Computed values

r2SCAN with HSE06 band edges gives VB<sub>2</sub> deposited on CdS(000-1) (remark: this method failed its lab check) a Schottky barrier Φ<sub>n</sub> of -0.11 eV and a Schottky barrier Φ<sub>p</sub> of 2.28 eV. r2SCAN+rVV10 predicts that a La(111) coating on B-terminated HfB<sub>2</sub>(0001) (aluminium diboride structure) has a work of separation of 4.62 J/m^2, a work of adhesion (lesser of the work of separation and twice the metal surface energy) of 1.70 J/m^2, a contact angle of 0 deg and an interfacial distance of 2.05 Å. r2SCAN with hybrid band edges predicts that the 4H-SiC/a-Zr<sub>0.8</sub>La<sub>0.2</sub>O<sub>1.9</sub> interface (remark: a learned potential made the glass) has a valence band offset (barrier for holes from 4H-SiC into Zr<sub>0.8</sub>La<sub>0.2</sub>O<sub>1.9</sub>) of 2.169 eV. r2SCAN+rVV10 gives a P4/nmm ZrSiS(001)/P4<sub>2</sub>/nmc Nb<sub>4</sub>O<sub>5</sub>(100) junction a work of separation of 1.66 J/m^2, a shortest film–substrate distance of 2.30 Å and a work function difference (ZrSiS minus Nb<sub>4</sub>O<sub>5</sub>) of 0.58 eV.